Calculated properties

compound & case & functional & remark & log10 uptake rate on Mo(110) minus log10 uptake rate on SiO$_2$ at 250 °C & log10 uptake rate on Mo(110) minus log10 uptake rate on SiO$_2$ at 400 °C & log10 uptake rate on Mo(110) minus log10 uptake rate on SiO$_2$ at 550 °C \\
\hline
pristine Mo(110) compared to a-SiO$_2$ with a surface OH density of 4.1 per nm² & initial uptake of MoCl5 after the inhibitor 3-hexyne (100 Pa; a layer with a one-molecule gap in each cell wherever it stays), precursor gas at 10 Pa & transition-state theory on optB88-vdW//r²SCAN+rVV10 (no better than guessing on published processes) & r2SCAN+rVV10 missed its lab check on sticking probabilities; first steps on ideal surfaces, not a film's selectivity; one patch of a glass that a learned potential made; the slab has a lower form; this approach missed its lab check on selectivity; uptake on Mo(110) may be too high; uptake on SiO2 may be too low & 0.0 & 0.4 & 1.0 \\